Q: What does r²SCAN on HSE06 geometries give for the La-H pair (La_Zr–H_i) in zircon-type ZrSiO4 (charge +1, spin 1/2, about C1 symmetry, nucleus: O with 1 Si at 1.60 Å, 1 Zr at 2.19 Å and 1 La at 2.40 Å, 2.6 Å from the atom with the most spin) (remark: this charge is never the stable one)?
A: The ¹⁷O NQCC is -3.39 MHz and the spin density integrated over the atom's Voronoi cell is 0.051 electrons.

Task: estimate the DFT (r2SCAN) result for cleavage on the (010) plane of Si2N2O (Cmc21) (Si2N2O-type (a > b > c), N termination on both surfaces, cleavage between atomic layers 1.37 Å apart) (remark: on a k-mesh that may miss the band edges).
Answer: computed band-gap energy at an unrelaxed cleavage opening of 1.4 Å 1.65 eV, computed band-gap energy at an unrelaxed cleavage opening of 1.9 Å 1.44 eV, computed band-gap energy at an unrelaxed cleavage opening of 2.6 Å 1.40 eV and computed band-gap energy at an unrelaxed cleavage opening of 3.6 Å 1.36 eV

Task: estimate the hybrid DFT (HSE06) result for a V_O defect in the vicinity of the interface between a-Al2O3 and the (11-20) surface of ZnO (layer: amorphous Al2O3, distance from interface 2: 3.5 Å, bonded atoms: 3 Al) (remark: one site in one model).
Answer: total spin magnetization in charge state +2 0.00 μB and minimum aluminum–aluminum separation across the vacancy in the +2 charge state 4.10 Å

Task: estimate the DFT (r2SCAN) result for a Ga atom (with a share of the trapped electrons; neighbours O at 1.89, 1.90 and 1.90 Å; nearest metal Ga at 2.44 Å; 3.6 Å from the defect) at interstitial H (charge -1; as a hydroxyl; nearest metals Ga at 2.4 Å, Ga at 2.5 Å, Ga at 2.6 Å, Ga at 2.6 Å and Ga at 2.9 Å) in Ga2O3 (amorphous) (remark: not checked against measurements; a learned potential made the glass; metals trap two of the electrons; includes a lasting rearrangement of the glass; without the cell's charged background, about 0.2 eV higher per unit of positive charge; with the core hole its sign may differ).
Answer: initial-state chemical shift of the Ga 1s binding energy from its mean in the defect-free film 0.33 eV and initial-state chemical shift of the Ga 1s XPS binding energy from the same atom's defect-free value -0.16 eV

Task: estimate the HSE06 on r²SCAN geometries result for an In atom (bonded to 5 O at 2.08 to 2.29 Å) in amorphous In-Zn oxide (In:Zn = 2:1) (defect-free, quenched sample 7) (remark: such values missed their lab check, which had only other elements; a learned potential made the glass).
Answer: QCC C_Q for In-115 -147 MHz

Task: estimate the HSEsol result for the Be-Mg pair (Be_Si–Mg_Si) in 4H-SiC (P63mc) (most favourable atomic arrangement for each defect charge) (remark: not checked against measurements).
Answer: Ω_rel at q = 0 5.1 Å³, strain derivative of the formation energy in charge state 0 under tensile biaxial strain in the (001) plane -83 meV/%, lowest slope of formation energy vs. tensile strain among defect orientations, uniaxial stress along [100], charge 0 -109 meV/% and maximum ∂E_form/∂ε over orientations, uniaxial tension along [100] with lateral relaxation, charge state 0 56 meV/%

Task: estimate the PBEsol with a finer k-mesh on r²SCAN+rVV10 geometries result for a ferroelectric Pca2_1 HfO2(111) film sandwiched between Ru(0001) electrodes under short-circuit conditions (6 cation planes thick, hcp Ru strained to fit the film, abrupt single-domain model, polarization counted from cubic fluorite, polarized from bottom to top, with one O vacancy just under cation plane 2 from the bottom (by its place in the cubic fluorite), on a site that is fourfold in the bulk, one per 45 Å², neutral cell) (remark: not checked against measurements; includes a local reversal of the film's polarization).
Answer: uncorrected E_vac relative to O2 at 0 K 5.99 eV

Task: estimate the r²SCAN+rVV10 result for the etch step (*Ge)GeCl3 + HF(g) → *GeH + GeCl3F(g) (HF breaking the last Ge-Ge back bond) on Ge(111), with one H on each top Ge atom (1.25 nm² cell) (remark: not checked against measurements).
Answer: pre-reaction adsorption energy (negative = favorable) -0.28 eV, ΔE_rxn with reactants and products at infinite separation 0.48 eV, energy change on forming the adsorbed products from the separated reactants 0.22 eV and desorption energy E_des of the volatile product 0.26 eV

Q: What does r²SCAN+rVV10 give for Zn-doped polar orthorhombic Hf0.5Zr0.5O2 (Pca2₁) with Zn on 3.12% of cation sites and charge-compensating vacancies on 1.56% of O sites ((111) epitaxial film, biaxial strain of -2%, alloy modelled by one Zr16Hf15ZnO63 SQS, spatially uniform switching by oxygen transit through the metal planes, via Pbcm) (remark: not checked against measurements)?
A: The polarization switching barrier is 128.1 meV per formula unit, the relative energy of the reversed state (initial state = 0, dopants not redistributed) is 1.2 meV per formula unit, the c-axis spontaneous polarization, half the polarization change on switching is 64.8 μC/cm2 and the OOP spontaneous polarization is 38.7 μC/cm2.

Task: estimate the DFT (r2SCAN) result for Al on Sc's site next to Zr on Sc's site in cubic Sc2O3 (Ia-3) (charge -1, on the Sc site with 6 O at 2.12 Å and the Sc site with 6 O at 2.08 to 2.16 Å, atom: Al with 6 O at 1.89 to 1.99 Å, part of the defect).
Answer: net Bader charge on Al in the ground state 2.52 e

Q: What does DFT-PBEsol give for a kink in the step along [011] on the (100) surface of Rh (Fm-3m) (stepped and kinked (11 -2 1) surface, not reconstructed, inter-kink distance = 8.0 Å, terrace width = 9.8 Å, at the Rh site coordinated by 9 atoms within 3.20 Å)?
A: The outward relaxation perpendicular to the vicinal surface relative to the bulk-terminated position is 0.00 Å, the mean bond strain with respect to the bulk crystal is -0.6 % and the centroid of the occupied d-projected DOS with respect to EF is -2.57 eV.

Task: estimate the r²SCAN+rVV10 result for the reaction Si-Si + H2S → Si-SH + H-Si of one molecule with one Si-Si bond in hydrogenated a-SiC containing 42 atom % H (Si40C44H60 supercell) (after reaction, typical Si–Si bond of 2.47 Å (attacked Si: 3 C, 1 Si, leaving Si: 3 C, 1 Si at 101°, 110°, 119° to the bond)) (remark: the glass is a bond-switching model).
Answer: Bader charge on the attacked Si atom 2.68 e, Bader charge on the leaving Si atom 2.70 e, Bader charge q of the S from the incoming molecule -0.62 e and QTAIM charge of the transferred H atom -0.68 e